Computed values

Within HSE12s+SOC, the (11-20) surface of rhombohedral La1 Se1 Te1 Tl1 (R3m) (8.9 Å film) is found to have a conduction band minimum below the vacuum level of 2.77 eV.

The (100) surface of double perovskite strontium cobalt tungstate (I4/m) (5.5 Å film) was studied in r2SCAN (remark: not the ground state), where its conduction band minimum below the vacuum level equals 3.54 eV.

The (010) surface of K2CdO2 (Pbcn) (6.1 Å film) was studied in LDA (remark: doubtful: the cells may differ in a second way, such as a distortion that only some of them made, so their differences needn't come from the stated change), where its conduction band minimum below the vacuum level equals 1.75 eV.

Within MS0, the (010) surface of Ti2HgBr4 (C2/m) (3.4 Å film) is found to have a conduction band minimum below the vacuum level of 2.96 eV.